With HSE06 on r2SCAN geometries, we obtain for Au_Ga at the As core of the perfect 60° dislocation in GaAs (F$\bar{4}$3m, cubic) (Burgers vector 1/2⟨110⟩, line along ⟨110⟩, glide plane (111), core structure: glide set, with a 5/7 ring and a single period, one defect per 16.0 Å of line) (remark: not checked against measurements) an equilibrium charge state q at the dislocation core for E$_{F}$ = E$_{VBM}$ + E$_{g}$/2 of 0.00 e, a lowest-formation-energy charge state in the bulk crystal, E$_{F}$ at midgap of -1 e, a (+2/0) transition level above the bulk valence band maximum for the defect at the dislocation core of 0.42 eV, a (0/-2) transition level above the bulk valence band maximum for the defect at the dislocation core of 0.93 eV, a (+1/0) transition level above the bulk valence band maximum for the defect in bulk material of 0.02 eV and a (0/-1) transition level above the bulk valence band maximum for the defect in bulk material of 0.36 eV.

With HSE06 on r2SCAN geometries, we obtain for Ni on Al's site at the threading edge (a-type) dislocation in AlN (P63mc) (Burgers vector 1/3⟨11-20⟩, line along [0001], glide plane (1-100), core structure: 4 ring, one defect per 10.0 Å of line) (remark: not checked against measurements) an equilibrium charge state q at the dislocation core for E$_{F}$ = E$_{VBM}$ + E$_{g}$/2 of -1 e, a lowest-formation-energy charge state in the bulk crystal, E$_{F}$ at midgap of -1 e, a (+1/0) transition level above the bulk valence band maximum for the defect at the dislocation core of 1.06 eV, a (0/-1) transition level above the bulk valence band maximum for the defect at the dislocation core of 1.80 eV, a (+1/0) transition level above the bulk valence band maximum for the defect in bulk material of 0.16 eV and a (0/-1) transition level above the bulk valence band maximum for the defect in bulk material of 2.21 eV.

With HSE06 on r2SCAN geometries, we obtain for interstitial F at the perfect 60° dislocation in Si (Fd-3m) (Burgers vector 1/2⟨110⟩, line along ⟨110⟩, glide plane (111), core structure: glide set, with a 5/7 ring and its core atoms paired along the line, one defect per 15.4 Å of line) (remark: not checked against measurements) an equilibrium charge state q at the dislocation core for E$_{F}$ = E$_{VBM}$ + E$_{g}$/2 of 1 e, a lowest-formation-energy charge state in the bulk crystal, E$_{F}$ at midgap of 1 e and a (+1/-1) transition level above the bulk valence band maximum for the defect in bulk material of 0.83 eV.

With DFT (r2SCAN), we obtain for Zn interstitial in a-Ga$_{2}$O$_{3}$ (E$_{F}$ halfway between the valence and conduction band edges) (remark: not checked against measurements; a learned potential made the glass) a stable charge state q of 2 e.